Simulation summary

Q: What does r2SCAN+rVV10 give for clean p(2×2) Si(100) with tilted (buckled) surface dimers and adsorbed B₂H₆ (coverage 0.85 per nm², reacted: 1 of its B on 1 Si, 1 of its H on 1 Si, rearranged, and in the adsorbate 1 B-H bond opened) (remark: this method missed its lab check; other products may be lower)?
A: The reactive adsorption energy from the gas (negative if exothermic) is -1.28 eV.